Calculated properties

* Ir₃LaBa₂O₁₂ (space group R3̄m): r²SCAN maximum integrated spin magnetization within an atomic sphere 0.69 μB
* Co2Fe3Nb(PO4)6 (space group R3): HSE calculated smallest valence-to-conduction band separation at the same k-point 3.95 eV
* rhombohedral Li₃In₂P₃O₁₂: r²SCAN average volume of lithium atoms by Bader partitioning 3.2 Å3, average volume of indium atoms by Bader partitioning 11.4 Å3, average volume of phosphorus atoms by Bader partitioning 2.8 Å3, average volume of oxygen atoms by Bader partitioning 16.2 Å3
* C₁₄H₂₀N₂S₂ (space group P1̄): r²SCAN+rVV10 shifted to the HSE06 gap refractive index at 589 nm in a direction 51° from the a axis 1.75, refractive index at 589 nm in a direction 47° from the a axis 1.81, 589 nm refractive index along an indicatrix axis inclined at 31° to b 1.92
* C₅H₄ClNO (space group Fdd2): r²SCAN+rVV10 effective mass of holes in the c direction 10 m0, hole effective mass along the b axis 32 m0, a-axis hole effective mass 37 m0
* NiRh4 (space group R-3m): r²SCAN shortest Ni–Rh bond length 2.57 Å, Rh–Rh nearest-neighbor distance 2.67 Å
* Al₅CoNb (space group P4/mmm): r²SCAN electron occupation of the 4d subshell per niobium atom 4.7, niobium 4d band centre (filled states only, Fermi level at zero) -2.87 eV, electron occupation of the 3d subshell per cobalt atom 8.2, cobalt 3d band centre (filled states only, Fermi level at zero) -2.19 eV, electron occupation of the 3p subshell per aluminum atom 2.1, aluminum 3p band centre (filled states only, Fermi level at zero) -4.18 eV
* Zn₃IrSc₃Ge₂ (space group P6̄2m): r²SCAN rigidity modulus 56.4 GPa, modulus of elasticity in tension 144 GPa, Poisson's ratio (μ) 0.28, ρ 7.17 g cm⁻³, bulk modulus 108 GPa, AU 0.39